Simulation summary

Chlorine at the carbon position (ClC) in zinc-blende silicon carbide (in the q = +3 charge state) was studied in r2SCAN + T-matrix (remark: not checked against measurements; the defect's scattering is probably a little low; a weak resonance can come from the cell's size), where its phonon-scattering resonance frequency f_res equals 6.6 THz.